{"formula": "Si diffusion along the Σ5(210)[001] symmetric tilt GB in bcc Mo", "xc": "r2SCAN meta-GGA", "remark": "this method missed its lab check", "activation energy including any defect formation (along [001]) [eV]": 2.85}
{"formula": "Pt_Cu in a-Cu50Zr50", "case": "arithmetic mean over sites", "xc": "r2SCAN meta-GGA", "remark": "not checked against measurements; a learned potential made the glass; sites were chosen for an easy hop of the host's atom", "binding energy to a neighbouring Cu vacancy (positive if they attract) [eV]": 0.18}
{"formula": "reaction NiCl2(g) + SiH2Cl2(g) → Ni(SiHCl2)Cl(g) + HCl(g)", "xc": "PBE0-D3(BJ)//ωB97X-D3(BJ) (ωB97X-V for some structures)", "remark": "not checked against measurements; the saddle lies below the separated products", "activation enthalpy at 298 K (from separated reactants, singlet path) [kJ/mol]": 63.0}
{"formula": "Si substituting for Ru at the coincidence interface of RuAl(110) with Ta-terminated WC-type TaN(0001)", "case": "area per solute 1.51 nm², supercell with 6:10 surface cells, rotation angle 24.7°, in-plane strains in TaN of 1.6% and -0.5%", "xc": "RPBE", "remark": "not checked against measurements; an idealized interface, with no sites tried inside the TaN; a lower, rearranged form isn't counted", "segregation energy from a substitutional site in bulk RuAl (negative if bound) (most stable site) [eV]": -0.22}
{"formula": "Si2CN4", "sg": "Aea2", "case": "Gd on C's site", "xc": "HSE06 hybrid DFT", "remark": "the host's gap may be too narrow; not checked against measurements; 4f levels left out", "transition level above valence band (+3/+2) [eV]": 1.26, "transition level below conduction band (+3/+2) [eV]": 4.52, "transition level above valence band (0/-1) [eV]": 2.53, "transition level below conduction band (0/-1) [eV]": 3.25}
{"formula": "the transition state of the gas-phase protolysis WF6 + PH3 → W(PH2)F5 + HF", "case": "singlet path", "xc": "ωB97X-D3(BJ)", "H-F distance (forming bond) [Å]": 1.18, "H-F Mayer bond order (forming bond)": 0.41}
{"formula": "2H-MoS2 (P63/mmc) with Ta on 3.12% of the Mo sites (5.8×10²⁰ cm⁻³)", "case": "bulk layered crystal, periodic array of neutral dopants, at the undoped r2SCAN+rVV10 lattice", "xc": "r2SCAN on r2SCAN+rVV10 geometries", "remark": "not checked against measurements", "change from spin-orbit coupling in the Fermi level's depth in the band (undoped host with as many holes in rigid bands) [eV]": 0.000}
{"formula": "the gas-phase ligand exchange TaH(CH3O)4 + AlH3 → TaH2(CH3O)3 + AlH2(CH3O)", "xc": "r2SCAN-D4//ωB97X-D3(BJ)", "remark": "not checked against measurements", "reaction enthalpy at 298 K [kJ/mol]": 12.9}
{"formula": "binding of neutral C6H9N3O2 to [Hf(OH)4(H2O)2] in water yielding [Hf(C6H8N3O2)(OH)3(H2O)] and 2 H2O", "case": "ligand, in any protonation state: L-histidinate", "xc": "PBE0-D3(BJ)/SMD//B3LYP-D4 with 12 explicit outer waters", "remark": "not checked against measurements, and ωB97M-V/SMD's mean absolute error on binding constants is 2.5 log units", "log10 of the equilibrium constant at 25 °C": 2.6}
{"formula": "zinc-blende GeSi", "case": "zinc dopant on a silicon site (Zn_Si), an ordered alloy, charge 0, spin 1, about C3v symmetry, nucleus: Zn with 4 Ge at 2.37 to 2.46 Å, part of the defect, 2.46 Å from the atom with the most spin", "xc": "HSE06 hybrid DFT", "remark": "probably depends on the cell's size; rough, as it's sensitive to the k-mesh; the isotropic part lacks core polarization", "isotropic ⁶⁷Zn hyperfine coupling a [MHz]": -11.7, "axial ⁶⁷Zn hyperfine coupling b (A∥ = a + 2b) [MHz]": -3.50}
{"formula": "O vacancy in the interfacial region between Al2O3 and the In-terminated InAs(001) substrate", "case": "1.1 Å into the amorphous Al2O3 from interface 2, the lower cation-terminated (001) face of InAs against Al2O3, at a site bonded to 2 Al + 1 In", "xc": "HSE06 hybrid DFT", "remark": "one site in one model; not converged with the cell's size; a lower structure may be missing; this method missed its lab check", "effective correlation energy U (charge +1) [eV]": -0.73}
{"formula": "CuAu-I ordered InGaAs2", "sg": "P-4m2", "case": "Be on Ga's site next to a vacancy of As, In and Ga in alternate (001) planes (the real alloy is mostly random), charge 0, Cs symmetry, local vibrational mode: the 2nd highest of 3", "xc": "r2SCAN meta-GGA", "harmonic wavenumber [cm-1]": 520, "harmonic wavenumber (64-site cell, one k-point) [cm-1]": 522}